DFT results

Calculations on the (11-20) face of KClF6 (R-3, No. 148) (11.2 Å thick film) with DFT-r2SCAN yield a surface energy of 0.09 J/m².
With DFT (LDA), we obtain for the (010) face of intermetallic FePt3Ni4 (Immm, No. 71) (5.6 Å thick film) (remark: doubtful: it includes the strain energy of another functional's geometry) a surface energy of 2.94 J/m².
With DFT-HSE06, we obtain for an Au_Bi center in eulytite (Bi4Si3O12) (1 out of 8) a mean distance from the doped site to its 3 nearest neighbours of 1.988 Å and a change in volume per atom of -1.772 %.
Calculations on intermetallic V4NiGa (Cmmm, No. 65) with OFR2 yield a density of states within about 0.2 eV of the Fermi level of 0.715 states/eV per atom.
Calculations on ordered Ta0.5Nb1.5Au (Imma, No. 74) with DFT-PBEsol yield a formation energy of -0.13 eV per atom.
Calculations on intermetallic IrAu8 (I4/mmm, No. 139) with DFT-HSE06 (remark: doubtful: it includes the strain energy of another functional's geometry) yield a formation energy of 0.18 eV per atom.
With DFT-r2SCAN, we obtain for the (101) face of intermetallic WPt5Zn4 (P4/mmm, No. 123) (11.0 Å thick film) a density of states within about 0.2 eV of the Fermi level of 0.394 states/eV per atom.
With HSEsol, we obtain for MoWVSnS8 (Cm, No. 8) a computed band gap of 0.00 eV.
With r2SCAN-L, we obtain for intermetallic BaSr2Pd (Cmcm, No. 63) (remark: doubtful: it includes the strain energy of another functional's geometry) a formation energy of -0.34 eV per atom.
Calculations on an O_F center (site 1 of 3) in nickel bismuth fluoride NiBiF5 (C2/c, No. 15) (1 out of 20) with r2SCAN+rVV10 (remark: not the ground state; doubtful: this method may have relaxed the cell to another structure than the given one) yield a substitution energy of 2.44 eV.
With DFT-PBEsol, we obtain for a Zr_Y center (8-fold site) in yttrium germanide Y5Ge3 (P63/mcm, No. 193) (1 out of 20) a substitution energy of 0.33 eV.
Calculations on a Ga_Zn center (site 1 of 3) in cadmium mercury zinc sulfide CdHg2Zn3S6 (P3m1, No. 156) (1 out of 12) with SevenNet-0 (machine-learned potential) yield a substitution energy of 0.18 eV.
Calculations on Ni7PtAl4 (Pm) with PET-OMat-S (machine-learned potential) yield a bulk modulus of 176 GPa.
With DFT (LDA), we obtain for TaPt (P4/mmm) a density of states within about 0.2 eV of the Fermi level of 0.563 states/eV per atom and a mean Fermi velocity of 6.432 10⁵ m/s.
Calculations on intermetallic HfRh6Sn (P4/mmm, No. 123) with DFT-r2SCAN yield a lattice constant a of 3.925 Å and a lattice constant c of 7.829 Å.
With mBEEF, we obtain for the (11-20) surface of MgPt2Ga (P63/mmc) (10.6 Å film) (remark: doubtful) a density of states within about 0.2 eV of the Fermi level of 0.430 states/eV per atom.
Calculations on the (110) surface of Sr5MgIn4 (P4/mmm) (11.4 Å film) with DFT-HSE06 yield a computed band gap of 0.00 eV.
Calculations on the (010) face of cesium vanadium oxide CsVO3 (Pbcm, No. 57) (18.2 Å thick film) with DFT-HSE06 yield a computed band gap of 4.47 eV. Experiment gives bulk CsVO3 (Pbcm) an optical gap of 3.4 eV (approximate absorption edge).
Calculations on a Cl_O center (2-fold site) in α-UO3 (P-3m1, No. 164) (1 out of 27) with LDA+U+SOC (remark: doubtful) yield a net spin moment of the cell of 0.463 μB, a largest spin moment on one atom of 0.470 μB and a largest orbital moment on one atom, in size of 1.207 μB.
Calculations on the (001) surface of SrGeSe3 (C2/m) (14.1 Å film) with DFT-HSE06 yield a computed smallest direct gap of 2.496 eV.
Calculations on the silver bismuth chromium oxide AgBiCr2O8 (I-4, No. 82) with DFT-r2SCAN yield a computed widest gap near the Fermi level of 1.562 eV and a computed gap between filled and empty levels of 1.562 eV.
Calculations on a neutral As vacancy (8-fold site) in BaSrZnAs2 (Cmc21) (30-atom cell) with vdW-DF-C09 (remark: doubtful: a missing or small moment may come from starting with too little spin, or none) yield a net spin moment of the cell of 0.000 μB and a largest spin moment on one atom of 0.000 μB.
With mBEEF, we obtain for a Sr_K center in potassium thallium chloride KTlCl2 (P4/mmm, No. 123) (1 out of 8) a substitution energy of 0.12 eV.
Calculations on the (11-20) face of PbRuTeO6 (P312, No. 149) (5.3 Å thick film) with DFT-PBEsol yield an electron affinity of 5.21 eV.
With DFT-r2SCAN, we obtain for Hf2MoC2N (Imm2) a density of states within about 0.4 eV of the Fermi level of 0.338 states/eV per atom.
With DFT-PBEsol, we obtain for the (100) face of yttrium iron germanide YFe4Ge2 (P42/mnm, No. 136) (3.6 Å thick film) a work function of 4.42 eV.
With DFT-PBEsol, we obtain for the (100) face of sodium chromium oxide Na3CrO4 (I-42m, No. 121) (10.0 Å thick film) a density of states within about 0.2 eV of the Fermi level of 0.576 states/eV per atom, a spin polarisation near the Fermi level of 99.92 % and a largest spin moment on one atom of 1.064 μB.
With DFT-HSE06, we obtain for the (001) face of lithium oxide Li2O (P42/mnm, No. 136) (18.4 Å thick film) an ionization potential of 5.84 eV.
Calculations on the (110) face of intermetallic CaMgY2 (P4/mmm, No. 123) (7.9 Å thick film) with DFT-HSE06 yield a density of states within about 0.2 eV of the Fermi level of 0.893 states/eV per atom.
Calculations on the yttrium gold silicide YAuSi (P-6m2, No. 187) with SevenNet-0 (machine-learned potential) yield a bulk modulus of 98 GPa.
Calculations on the (110) face of intermetallic BaSr2Ca3 (P4/mmm, No. 123) (13.0 Å thick film) with DFT-r2SCAN (remark: doubtful: the cells may differ in a second way, such as a distortion that only some of them made, so their differences needn't come from the stated change) yield a surface energy of 0.38 J/m².
Calculations on ordered Zn0.5Cd0.5N6 (P1, No. 1) with PBEsol+D3(BJ) (remark: doubtful: it includes the strain energy of another functional's geometry) yield an energy of mixing from ZnN6 and CdN6 in the C2 structure of 7.274 meV/atom.